Relaxed structures from a DFT study of N on O's site near the interface of amorphous HfO2 on amorphous InGaZn4O7

They can include metastable forms and reference structures, such as a clean host or a free molecule. Learned potentials proposed many of the starting structures, and made any amorphous part.

A periodic cell (Ga11Hf40In11NO156Zn44, charge -1), relaxed in r2SCAN:
263
Lattice="11 0 0 0 11 0 0 0 26.5684" pbc="T T T"
O 4.826 2.971 0.007
O 4.333 8.756 0.105
O 2.895 6.558 0.6
O 10.908 7.237 0.567
In 1.482 2.642 0.832
O 9.734 9.589 0.95
O 5.607 0.387 1.133
Zn 7.305 7.19 1.205
O 6.632 9.008 1.188
Zn 0.198 10.858 1.191
Zn 6.037 2.216 1.397
O 1.228 4.6 1.419
O 6.144 5.617 1.369
Zn 2.802 8.418 1.46
In 7.91 10.652 1.525
Zn 3.71 0.384 1.71
O 7.947 1.729 1.768
O 10.901 1.708 1.986
Zn 4.343 5.986 1.962
O 1.8 9.972 2.063
O 2.719 1.948 2.325
Zn 10.175 8.036 2.252
Zn 5.294 9.164 2.549
Ga 9.31 2.539 2.625
O 8.963 4.311 2.616
Zn 6.976 4.564 2.781
O 8.423 7.298 2.837
O 5.568 3.283 2.882
O 4.072 7.701 2.857
Zn 1.46 5.231 3.194
N 4.269 10.54 3.454
O 3.438 5.355 3.602
Zn 0.865 1.891 3.71
O 0.154 6.593 3.682
O 7.61 10.413 3.687
In 3.711 3.185 3.756
Ga 2.527 10.14 3.925
O 10.286 9.222 3.956
In 9.14 5.752 4.179
O 1.644 3.553 4.328
Zn 5.796 0.232 4.363
O 9.776 1.919 4.385
Zn 8.209 8.659 4.395
Zn 9.487 10.992 4.489
O 7.23 4.843 4.721
Ga 3.58 7.01 4.652
O 2.23 8.452 4.683
O 1.421 0.401 4.841
Ga 0.438 8.045 4.83
O 4.911 2.062 5.129
Zn 6.299 3.347 5.415
O 5.159 7.358 5.548
O 8.336 7.217 5.679
Zn 1.096 4.64 5.89
O 10.115 4.928 5.895
Zn 9.572 3.029 6.069
Zn 6.576 6.122 6.122
O 2.454 6.072 6.187
O 8.912 10.402 6.228
O 6.035 10.81 6.325
Ga 1.265 1.171 6.528
O 0.15 7.889 6.629
Zn 5.4 8.937 6.637
O 7.769 2.395 6.748
Zn 4.658 1.174 6.8
O 0.534 2.861 6.817
O 5.372 4.506 6.882
Ga 7.668 0.488 6.982
In 9.51 6.551 7.349
O 2.867 0.932 7.417
O 3.586 9.122 7.393
Zn 10.238 9.527 7.365
Zn 3.705 5.235 7.489
Zn 2.101 7.711 7.53
O 0.158 0.236 7.662
O 7.677 5.468 7.955
O 6.431 8.252 8.271
In 6.61 3.587 8.376
O 5.235 1.966 8.517
Zn 0.655 3.782 8.62
Ga 2.739 10.362 8.554
O 10.717 5.484 8.725
O 7.648 0.234 8.789
O 9.415 8.345 8.764
O 2.613 4.053 8.858
O 3.487 6.76 8.863
O 1.435 9.071 8.914
Zn 3.328 2.277 9.22
Zn 4.607 8.363 9.166
Ga 0.283 0.86 9.394
In 6.734 6.419 9.549
Zn 5.754 0.543 9.724
O 10.694 2.534 9.77
In 7.693 9.296 9.778
O 4.25 10.247 9.768
O 2.065 0.752 9.88
O 5.376 4.847 10.042
In 10.918 8.899 10.332
Zn 8.326 1.307 10.416
O 7.391 3.06 10.389
In 3.308 5.429 10.446
Ga 10.3 5.847 10.445
O 10.109 10.871 10.378
O 6.061 7.984 10.763
O 8.438 6.076 10.852
O 4.099 2.083 11.073
O 0.51 7.059 11.119
O 6.968 10.953 11.162
Zn 5.604 3.326 11.358
O 8.943 8.843 11.498
Zn 8.426 4.216 11.602
In 3.331 10.944 11.586
Zn 10.804 2.569 11.729
O 10.42 4.489 11.713
O 1.585 9.755 11.975
O 2.283 4.566 12.078
O 3.731 6.838 12.123
Zn 2.081 7.909 12.152
Zn 9.385 10.603 12.248
O 9.111 1.585 12.31
Zn 2.754 2.645 12.397
Ga 5.205 7.926 12.424
Zn 8.31 7.334 12.497
O 4.726 9.684 12.656
O 1.033 1.791 12.982
Zn 0.558 5.437 13.038
Zn 6.382 10.759 12.982
O 5.146 3.993 13.171
O 6.538 7.054 13.388
O 3.738 0.905 13.498
O 8.172 4.091 13.539
Zn 3.485 5.122 13.607
Zn 1.036 10.836 13.697
O 6.55 1.605 13.813
O 9.555 6.64 13.839
O 1.399 7.098 13.777
Ga 8.282 2.257 13.862
Zn 6.475 5.106 13.922
O 10.193 9.957 13.901
Zn 10.743 8.098 14.314
O 2.956 3.192 14.392
O 7.152 9.597 14.353
O 10.933 4.246 14.624
Zn 4.09 10.231 14.638
Hf 4.81 2.23 14.688
O 4.511 8.218 14.863
O 2.174 9.726 14.908
Hf 1.138 2.673 14.981
O 9.315 1.522 15.2
Hf 9.255 5.227 15.278
O 3.103 5.74 15.449
Hf 2.579 7.703 15.415
Hf 8.763 10.294 15.42
Hf 6.509 7.853 15.521
O 0.963 0.852 15.641
O 7.233 5.886 15.57
O 4.777 0.693 16.051
O 5.09 3.759 16.067
O 0.636 7.926 16.145
O 8.493 8.31 16.106
O 8.164 3.747 16.209
O 7.562 0.442 16.599
O 10.247 9.97 16.711
O 1.845 3.291 16.817
Hf 1.305 10.242 16.88
O 5.386 6.549 17.038
Hf 3.374 4.638 17.137
O 9.76 5.973 17.058
O 5.921 9.088 17.073
Hf 8.737 2.078 17.219
O 2.887 8.758 17.201
Hf 6.584 4.718 17.344
Hf 10.128 7.948 17.485
Hf 5.845 0.064 17.686
O 1.933 0.653 18.123
O 10.25 3.49 18.052
Hf 4.471 7.938 18.173
O 10.14 1.016 18.316
O 7.252 2.869 18.34
O 2.949 6.23 18.347
Hf 0.908 2.275 18.511
O 4.889 4.292 18.514
O 7.683 5.848 18.744
O 0.425 9.255 18.682
O 8.757 8.634 18.892
O 4.684 9.904 18.983
O 7.443 0.268 19.071
O 5.104 1.517 19.245
O 2.298 3.808 19.225
Hf 9.581 5.09 19.153
O 0.154 6.634 19.169
Hf 9.311 10.589 19.561
O 5.558 7.363 19.83
Hf 4.179 3.273 20.101
Hf 1.777 5.677 20.069
Hf 7.628 7.575 20.187
Hf 7.188 2.006 20.337
O 8.629 3.637 20.39
O 0.607 2.009 20.517
Hf 1.12 8.913 20.474
Hf 4.38 0.012 20.587
O 2.666 7.553 20.681
O 2.413 10.408 20.687
O 8.96 1.135 20.849
O 10.917 4.65 20.766
O 8.955 6.364 20.946
O 10.822 10.397 21.036
O 5.88 3.451 21.142
O 3.352 1.738 21.187
O 8.319 9.459 21.222
O 3.495 4.977 21.265
O 6.15 0.542 21.516
Hf 9.988 2.759 21.561
Hf 4.656 7.323 21.691
O 4.792 9.392 21.794
Hf 1.611 0.869 21.92
O 10.935 7.971 22.039
O 6.734 7.834 22.09
O 1.335 5.906 22.365
Hf 10.158 5.911 22.489
Hf 6.723 9.885 22.534
O 7.824 2.565 22.703
O 5.635 5.866 22.768
O 1.609 3.09 22.88
Hf 9.946 9.899 22.869
O 10.836 1.149 23.033
Hf 6.453 4.051 23.032
O 1.428 9.755 22.999
O 10.23 3.953 23.226
Hf 2.799 4.564 23.169
O 3.541 7.496 23.388
O 8.274 10.947 23.375
O 8.22 5.511 23.512
Hf 1.494 7.704 23.478
O 4.517 3.48 23.668
O 2.604 0.895 23.771
O 8.799 8.345 23.785
Hf 7.084 7.128 24.131
O 6.064 8.975 24.376
Hf 0.351 2.568 24.547
O 10.894 6.824 24.518
O 5.66 0.84 24.561
Hf 7.75 1.428 24.612
O 2.384 5.791 24.785
O 10.702 9.815 24.8
Zn 8.993 4.194 24.95
Hf 4.017 1.986 25.042
O 7.067 3.552 25.026
Hf 1.776 10.516 24.979
O 9.453 2.165 25.201
O 5.568 6.266 25.328
O 2.062 8.522 25.313
O 2.223 3.06 25.462
Hf 3.855 7.266 25.468
O 10.838 4.248 25.736
Hf 9.779 8.258 25.716
O 8.104 7.176 25.972
Hf 5.616 10.247 26.029
O 7.604 10.916 25.992
O 3.502 0.183 26.078
O 0.802 0.931 26.094
Zn 5.879 4.565 26.274
Hf 1.003 5.765 26.365

A periodic cell (Ga11Hf40In11NO156Zn44, charge +3), relaxed in r2SCAN:
263
Lattice="11 0 0 0 11 0 0 0 26.5684" pbc="T T T"
O 4.37 8.75 0.217
O 0.199 7.288 0.627
O 3.037 6.549 0.688
In 1.298 2.611 0.844
O 6.858 8.984 0.801
Zn 2.131 8.279 0.88
O 9.639 9.503 0.872
Zn 10.94 10.915 0.881
O 1.716 10.078 1.044
Zn 7.38 7.064 1.068
O 6.104 5.614 1.321
Zn 3.259 0.213 1.357
Zn 5.793 1.962 1.444
O 1.403 4.565 1.464
O 5.186 0.054 1.614
In 7.935 10.614 1.553
O 10.68 1.626 1.949
Zn 4.234 5.516 1.919
Zn 5.328 9.036 1.862
Zn 10.137 7.968 2.217
O 7.58 1.591 2.291
O 2.492 1.703 2.383
O 5.018 3.541 2.458
O 8.785 4.181 2.615
Ga 9.153 2.423 2.749
Zn 6.781 4.425 2.719
O 8.388 7.222 2.763
Zn 1.38 5.222 3.229
O 4.383 8.937 3.517
O 7.57 10.223 3.649
Zn 0.822 1.656 3.672
In 3.538 3.027 3.741
O 3.313 5.601 3.654
O 0.012 6.485 3.713
O 10.247 9.15 3.912
In 8.972 5.646 4.144
N 4.292 10.022 4.12
Zn 5.997 0.244 4.229
O 1.58 3.455 4.337
Zn 8.129 8.517 4.343
O 9.815 1.799 4.441
Zn 9.473 10.87 4.522
O 6.999 4.779 4.627
O 2.139 8.248 4.687
Ga 0.309 7.941 4.832
O 4.965 1.908 4.894
O 1.486 0.337 5.051
Ga 3.323 6.775 5.094
Ga 2.66 9.921 5.308
Zn 6.249 3.266 5.495
O 8.168 7.123 5.64
O 4.96 7.321 5.699
Zn 0.906 4.547 5.884
O 9.938 4.871 5.881
Zn 9.471 2.96 6.105
Zn 6.435 6.053 6.11
O 8.885 10.387 6.262
O 5.989 10.769 6.255
O 2.262 5.894 6.407
Ga 1.19 1.286 6.633
O 0.005 7.838 6.629
Zn 4.636 1.157 6.734
O 7.676 2.351 6.71
Zn 5.337 8.92 6.783
O 0.377 2.899 6.902
O 5.274 4.428 6.863
O 3.374 9.562 6.949
Ga 7.604 0.442 6.994
In 9.366 6.538 7.345
O 2.842 1.146 7.444
Zn 10.179 9.524 7.44
Zn 3.67 5.133 7.649
O 0.203 0.19 7.724
Zn 1.598 7.288 7.94
O 7.578 5.46 7.955
O 6.276 8.254 8.347
O 5.225 1.93 8.446
In 6.542 3.58 8.425
Ga 2.597 10.386 8.519
Zn 0.615 3.846 8.703
O 10.85 5.671 8.676
O 7.583 0.209 8.787
O 9.334 8.323 8.783
O 2.563 4.061 8.949
O 3.375 6.8 8.894
O 1.392 8.996 8.886
Zn 3.302 2.269 9.197
Ga 0.212 0.897 9.443
Zn 4.559 8.275 9.464
In 6.716 6.406 9.618
O 4.145 10.174 9.632
Zn 5.665 0.516 9.699
O 10.652 2.577 9.786
In 7.646 9.297 9.836
O 2.004 0.707 9.865
O 5.313 4.84 9.988
Zn 8.229 1.313 10.447
O 7.357 3.093 10.399
Ga 10.306 5.905 10.434
In 10.898 8.944 10.404
O 10.03 10.877 10.361
In 3.276 5.435 10.527
O 8.45 6.09 10.831
O 6.028 7.956 10.852
O 4.098 2.038 11.009
O 0.541 7.089 11.086
O 6.878 10.956 11.139
Zn 5.58 3.31 11.376
O 8.92 8.852 11.523
Zn 8.432 4.24 11.624
In 3.291 10.936 11.556
O 10.431 4.532 11.678
Zn 10.783 2.608 11.761
O 1.534 9.761 11.94
O 2.273 4.541 12.124
O 3.708 6.864 12.106
Zn 2.067 7.931 12.183
O 9.082 1.607 12.29
Zn 9.36 10.633 12.259
Zn 2.776 2.619 12.415
Zn 8.306 7.345 12.545
Ga 5.159 7.928 12.589
O 4.688 9.711 12.602
O 1.025 1.808 12.973
Zn 6.343 10.778 12.981
Zn 0.533 5.447 13.068
O 5.139 4.002 13.153
O 3.733 0.943 13.445
O 6.552 7.011 13.413
O 8.188 4.11 13.552
Zn 3.478 5.099 13.639
Zn 1.018 10.864 13.707
O 6.552 1.619 13.791
O 1.386 7.106 13.789
Ga 8.282 2.281 13.868
O 9.572 6.649 13.862
O 10.191 9.974 13.874
Zn 6.485 5.07 13.974
Zn 10.746 8.127 14.319
O 7.147 9.582 14.299
O 2.967 3.193 14.424
O 10.932 4.265 14.633
Zn 4.074 10.257 14.613
Hf 4.82 2.231 14.688
O 4.518 8.194 14.734
O 2.183 9.73 14.881
Hf 1.14 2.692 14.984
O 9.33 1.533 15.182
Hf 9.294 5.264 15.346
O 3.115 5.759 15.444
Hf 2.573 7.715 15.419
Hf 8.736 10.334 15.367
Hf 6.509 7.84 15.519
O 0.984 0.863 15.618
O 7.276 5.893 15.605
O 4.759 0.679 16.021
O 5.134 3.774 16.036
O 8.478 8.343 16.104
O 8.219 3.767 16.236
O 0.64 7.967 16.159
O 7.529 0.486 16.528
O 10.235 10.024 16.63
O 1.84 3.314 16.821
Hf 1.312 10.282 16.867
O 5.398 6.566 17.022
O 5.886 9.103 17.01
Hf 3.407 4.621 17.1
O 9.832 6.034 17.139
Hf 8.749 2.066 17.214
O 2.9 8.771 17.196
Hf 6.614 4.728 17.366
Hf 10.081 8.055 17.442
Hf 5.854 0.068 17.65
O 1.964 0.685 18.102
O 10.271 3.519 18.083
Hf 4.48 7.936 18.176
O 10.181 1.045 18.299
O 7.273 2.885 18.337
O 2.984 6.216 18.306
Hf 0.938 2.302 18.511
O 4.905 4.268 18.496
O 0.314 9.408 18.655
O 7.701 5.849 18.766
O 8.75 8.679 18.92
O 7.527 0.3 18.989
O 4.744 9.88 18.971
O 5.107 1.496 19.21
O 2.341 3.788 19.24
Hf 9.588 5.107 19.171
O 0.334 6.867 19.371
Hf 9.39 10.614 19.551
O 5.638 7.41 19.827
Hf 1.904 5.691 20.044
Hf 4.207 3.224 20.073
Hf 7.672 7.637 20.236
Hf 7.231 1.994 20.28
O 8.658 3.657 20.399
Hf 1.07 8.757 20.36
O 0.656 1.998 20.537
O 2.785 7.586 20.611
O 2.415 10.292 20.598
Hf 4.371 10.972 20.553
O 10.975 4.676 20.745
O 9.004 1.129 20.843
O 9.031 6.412 20.918
O 5.919 3.413 21.105
O 10.902 10.343 21.065
O 3.354 1.665 21.206
O 3.629 5.049 21.175
O 8.383 9.529 21.316
O 6.198 0.514 21.412
Hf 10.028 2.741 21.554
Hf 4.71 7.393 21.651
Hf 1.609 0.71 21.836
O 4.758 9.44 21.882
O 6.76 7.955 22.14
O 10.963 8.002 22.119
O 1.443 5.984 22.344
Hf 10.29 5.886 22.397
Hf 6.668 10.016 22.623
O 7.894 2.541 22.681
O 5.739 5.903 22.701
Hf 6.582 4.092 22.923
Hf 9.912 9.908 22.851
O 10.867 1.167 22.964
O 1.842 3.331 23.015
Hf 3.048 4.776 23.12
O 1.627 9.762 23.073
O 10.355 3.948 23.208
O 8.326 5.517 23.399
O 3.593 7.331 23.38
Hf 1.563 7.751 23.481
O 4.678 3.539 23.639
O 8.286 10.901 23.571
O 2.378 1.023 23.825
O 8.842 8.325 23.862
Hf 7.169 7.075 24.07
O 5.684 0.639 24.244
Hf 0.559 2.537 24.447
O 6.004 8.889 24.489
Hf 7.789 1.573 24.595
O 0.047 6.754 24.584
Hf 4.013 2.009 24.832
O 10.794 9.717 24.801
O 7.193 3.637 24.942
Zn 9.149 4.204 24.888
O 2.594 5.722 24.914
O 9.542 2.163 25.103
Hf 1.791 10.5 25.054
O 5.676 6.199 25.299
O 2.218 8.463 25.321
Hf 4.022 7.243 25.466
O 2.383 2.978 25.641
Hf 9.868 8.126 25.672
O 10.981 4.147 25.792
O 3.663 0.164 25.883
O 8.283 6.915 25.925
Hf 5.615 10.306 25.887
O 0.75 1.005 26.001
Zn 5.955 4.455 26.227
O 7.288 0.428 26.277
Hf 1.144 5.661 26.333
O 5.109 2.679 26.37

A periodic cell (Ga11Hf40In11NO156Zn44, charge +1), relaxed in r2SCAN:
263
Lattice="11 0 0 0 11 0 0 0 26.5684" pbc="T T T"
O 4.37 8.692 0.215
O 0.137 7.237 0.598
O 3.041 6.522 0.67
O 6.836 8.944 0.837
In 1.485 2.511 0.883
Zn 2.355 8.342 0.933
O 9.657 9.516 0.864
Zn 0.024 10.876 0.967
Zn 7.387 7.057 1.067
O 1.802 10.082 1.228
O 6.143 5.576 1.299
O 5.232 0.028 1.443
Zn 5.745 1.918 1.467
O 1.421 4.508 1.455
In 7.894 10.597 1.551
Zn 4.285 5.545 1.891
O 10.782 1.631 1.969
Zn 5.314 8.918 1.956
O 7.662 1.614 2.15
Zn 3.328 10.95 2.15
Zn 10.152 7.967 2.2
O 2.568 1.733 2.512
O 5.058 3.516 2.461
O 8.825 4.184 2.599
Ga 9.211 2.421 2.686
Zn 6.826 4.38 2.701
O 8.401 7.208 2.752
Zn 1.414 5.24 3.207
O 3.372 5.625 3.614
O 4.428 8.663 3.551
Zn 0.847 1.723 3.73
O 0.029 6.498 3.688
O 7.551 10.246 3.681
In 3.589 3.113 3.814
O 10.211 9.16 3.899
N 4.079 10.12 3.862
In 9.004 5.644 4.13
Zn 8.116 8.508 4.299
Zn 5.807 10.95 4.33
O 9.809 1.828 4.42
O 1.609 3.536 4.369
Zn 9.424 10.897 4.495
O 7.033 4.771 4.619
O 2.098 8.278 4.665
Ga 0.297 7.965 4.812
O 4.959 1.932 4.934
Ga 3.437 6.95 4.924
O 1.456 0.36 5.067
Ga 2.728 9.968 5.173
Zn 6.288 3.247 5.478
O 8.202 7.129 5.627
Zn 0.956 4.627 5.913
O 9.974 4.892 5.876
O 4.945 7.228 5.923
Zn 9.502 2.978 6.081
Zn 6.477 6.032 6.119
O 2.318 6.009 6.324
O 8.913 10.461 6.274
O 5.983 10.767 6.356
Ga 1.198 1.283 6.641
O 0.024 7.876 6.622
Zn 4.651 1.216 6.74
O 7.702 2.381 6.733
Zn 5.303 8.922 6.805
O 0.403 2.909 6.891
O 5.283 4.381 6.858
O 3.26 9.476 6.915
Ga 7.609 0.475 7.011
In 9.396 6.546 7.337
Zn 10.181 9.544 7.407
O 2.86 1.137 7.457
Zn 3.702 5.237 7.544
Zn 1.892 7.578 7.657
O 0.254 0.173 7.762
O 7.557 5.498 7.946
In 6.548 3.602 8.42
O 6.32 8.312 8.386
O 5.235 1.95 8.475
Ga 2.606 10.425 8.493
Zn 0.609 3.834 8.692
O 10.661 5.533 8.713
O 7.634 0.25 8.812
O 9.361 8.345 8.777
O 2.567 4.103 8.89
O 3.458 6.847 8.863
O 1.47 9.002 8.932
Zn 3.312 2.316 9.191
Ga 0.233 0.886 9.473
Zn 4.59 8.323 9.484
In 6.699 6.432 9.614
O 4.161 10.212 9.614
Zn 5.69 0.523 9.687
O 10.653 2.56 9.801
In 7.671 9.318 9.833
O 2.027 0.739 9.884
O 5.308 4.86 10.002
O 7.348 3.108 10.41
In 10.907 8.901 10.352
O 10.069 10.845 10.386
Zn 8.227 1.335 10.456
In 3.252 5.466 10.465
Ga 10.257 5.876 10.452
O 8.404 6.094 10.867
O 6.018 7.961 10.882
O 4.081 2.073 11.021
O 0.511 7.056 11.099
O 6.877 10.96 11.144
Zn 5.559 3.342 11.365
O 8.915 8.841 11.524
In 3.293 10.948 11.542
Zn 8.391 4.248 11.649
O 10.389 4.522 11.719
Zn 10.762 2.608 11.767
O 1.544 9.762 11.951
O 2.257 4.558 12.082
O 3.689 6.853 12.114
Zn 2.05 7.929 12.18
O 9.071 1.591 12.299
Zn 9.379 10.614 12.252
Zn 2.747 2.638 12.392
Zn 8.276 7.349 12.553
Ga 5.14 7.923 12.597
O 4.675 9.712 12.605
O 1.01 1.809 12.972
Zn 6.339 10.767 12.978
Zn 0.53 5.45 13.056
O 5.13 4.003 13.159
O 3.712 0.939 13.449
O 6.527 7.007 13.437
O 8.166 4.101 13.576
Zn 3.466 5.12 13.598
Zn 1.023 10.853 13.696
O 6.536 1.61 13.796
O 1.374 7.108 13.794
Ga 8.266 2.269 13.872
O 9.544 6.652 13.878
O 10.187 9.968 13.883
Zn 6.463 5.066 14.002
Zn 10.732 8.12 14.324
O 7.138 9.577 14.304
O 2.947 3.204 14.399
O 10.925 4.268 14.636
Zn 4.061 10.258 14.609
Hf 4.799 2.233 14.673
O 4.503 8.198 14.74
O 2.174 9.724 14.89
Hf 1.128 2.69 14.975
O 9.318 1.528 15.188
Hf 9.281 5.257 15.35
O 3.11 5.755 15.424
Hf 2.565 7.71 15.43
Hf 8.727 10.325 15.37
Hf 6.494 7.837 15.535
O 0.975 0.858 15.606
O 7.265 5.891 15.624
O 4.747 0.686 16.02
O 5.118 3.77 16.027
O 8.464 8.342 16.115
O 8.207 3.76 16.245
O 0.632 7.962 16.164
O 7.517 0.478 16.527
O 10.228 10.017 16.632
O 1.835 3.309 16.809
Hf 1.301 10.282 16.866
O 5.377 6.569 17.027
O 5.867 9.104 17.016
Hf 3.397 4.619 17.086
O 9.825 6.033 17.136
Hf 8.732 2.059 17.224
O 2.888 8.773 17.203
Hf 6.605 4.722 17.38
Hf 10.078 8.049 17.455
Hf 5.839 0.071 17.653
O 1.952 0.692 18.091
O 10.261 3.52 18.074
Hf 4.459 7.929 18.197
O 10.17 1.043 18.297
O 7.252 2.875 18.34
O 2.964 6.211 18.283
Hf 0.922 2.307 18.511
O 4.887 4.266 18.491
O 0.304 9.412 18.661
O 7.691 5.823 18.753
O 8.738 8.679 18.914
O 7.516 0.303 18.988
O 4.728 9.884 18.97
O 5.088 1.495 19.205
O 2.324 3.791 19.23
Hf 9.572 5.108 19.177
O 0.319 6.875 19.354
Hf 9.379 10.609 19.557
O 5.651 7.426 19.83
Hf 1.885 5.689 20.045
Hf 4.191 3.229 20.077
Hf 7.221 1.992 20.298
Hf 7.673 7.683 20.282
O 8.656 3.652 20.385
Hf 1.07 8.76 20.363
O 0.645 2.004 20.53
Hf 4.353 10.977 20.55
O 2.801 7.593 20.551
O 2.399 10.303 20.573
O 10.969 4.684 20.739
O 8.998 1.126 20.839
O 9.02 6.42 20.919
O 5.908 3.421 21.095
O 10.896 10.348 21.067
O 3.337 1.67 21.204
O 3.606 5.042 21.164
O 8.37 9.519 21.296
O 6.181 0.511 21.409
Hf 10.019 2.742 21.562
Hf 4.699 7.403 21.651
Hf 1.587 0.708 21.838
O 4.724 9.453 21.885
O 10.956 8.018 22.108
O 6.731 7.986 22.161
O 1.438 6.01 22.317
Hf 10.278 5.893 22.416
O 7.875 2.544 22.652
O 5.723 5.902 22.666
Hf 6.603 10.047 22.689
Hf 9.886 9.902 22.849
Hf 6.572 4.093 22.928
O 10.848 1.178 22.951
O 1.802 3.363 23.022
Hf 3.034 4.777 23.126
O 1.683 9.761 23.055
O 10.327 3.958 23.197
O 8.299 5.521 23.387
O 3.568 7.332 23.358
Hf 1.536 7.761 23.501
O 8.282 10.92 23.53
O 4.663 3.52 23.618
O 2.327 1.061 23.803
O 8.81 8.339 23.857
Hf 7.152 7.081 24.083
O 5.721 0.601 24.2
Hf 0.559 2.524 24.476
O 0.003 6.747 24.537
O 5.942 8.84 24.51
Hf 7.784 1.552 24.614
O 10.81 9.677 24.749
Hf 4.033 1.958 24.82
O 7.206 3.623 24.931
Zn 9.154 4.2 24.888
O 2.562 5.731 24.896
Hf 1.836 10.502 25.046
O 9.549 2.151 25.095
O 5.654 6.144 25.271
O 2.194 8.451 25.341
Hf 4.026 7.239 25.435
O 2.411 2.955 25.635
O 3.677 0.09 25.738
O 10.988 4.16 25.75
Hf 9.865 8.127 25.677
O 8.27 6.915 25.906
O 0.776 0.964 26.021
Hf 5.574 10.283 25.96
O 7.332 0.346 26.214
Zn 5.961 4.42 26.226
O 5.134 2.639 26.337
Hf 1.141 5.65 26.366
